hydroxylated (0001) surface of α-Al2O3 at a bridging OH coverage of 15.3 nm⁻², band of the bend of OH bonded to two Al (mixed with the symmetric N-C stretch of CH3 bonded to N; rock of CH3 bonded to N; the higher in wavenumber of 2 such; 2 modes per cell) at the reacting site after the step O-H* + SiMe2(NMe2)2 → O-SiMe2(NMe2)* + HNMe2, 1.4 nm² cell by PBEsol (remark: such values missed their lab check in r2SCAN+rVV10; the product may have lower forms) → intensity-weighted centroid of the harmonic frequencies 1006 1/cm
c-Si, substitutional B complexed with substitutional Pt, charge 0, spin 1/2, about C3v symmetry, nucleus: Si with 4 Si at 2.35 to 2.40 Å, 3.64 Å from the atom with the most spin, mean of 3 alike by HSE06 → net unpaired spin inside the atomic Voronoi polyhedron 0.042 electrons, s-projected spin magnetization within the atom's PAW sphere 0.004 electrons, integrated p spin density inside the atomic PAW sphere 0.018 electrons, integrated d spin density inside the atomic PAW sphere 0.001 electrons
perovskite SrTiO3/CaZrO3 (111) superlattice, 3 and 1 cation planes in turn, stress-free, space group R3, pseudocubic axes a ≤ b ≤ c by r2SCAN+rVV10 (remark: not checked against measurements; the cell is polar, so this may be a frozen ferroelectric's response; omits the quantum motion that keeps real SrTiO3 non-polar) → point-charge polarization with formal ionic charges 19.7 μC/cm²
gaseous GaMe3, name: trimethylgallium (TMGa) by binary-encounter-Bethe (BEB) theory on Hartree-Fock orbitals with an ωB97M-V threshold (remark: not checked against measurements) → total electron-impact ionization cross section at 10 eV 0.110 Å², total electron-impact ionization cross section at 12 eV 0.681 Å², total electron-impact ionization cross section at 15 eV 1.65 Å², total electron-impact ionization cross section at 20 eV 4.64 Å², total electron-impact ionization cross section at 30 eV 8.56 Å², total electron-impact ionization cross section at 50 eV 11.7 Å²